Compound & Symmetry & Case & Theory & Calculated band gap [eV] & measured \\
\hline
AgInTe2 & I-42d, tetragonal & - & PBEsol0 & 1.42 & band gap 0.95 eV (chalcopyrite) \\
Ag12In3Bi & Im-3m, cubic & -2.4% uniaxial strain along [001] & BLYP & 0.00 & - \\